Simulation summary

Q: What does r2SCAN meta-GGA give for an O vacancy with added F near the interface of SiO2 on the polar faces of Al0.25Ga0.75N (1.0 Å into the amorphous SiO2 from interface 1, the metal face, (0001), of Al0.25Ga0.75N against SiO2) (remark: one site in one model; includes a wider rearrangement of the stack; not checked against measurements)?
A: The energy gained by binding F, relative to interstitial F 4.1 Å into a-SiO2, for EF at the Al0.25Ga0.75N valence-band edge is 3.04 eV and the binding energy of F relative to an interstitial F 4.1 Å into the amorphous SiO2, EF at the Al0.25Ga0.75N midgap (positive = bound) is 3.53 eV.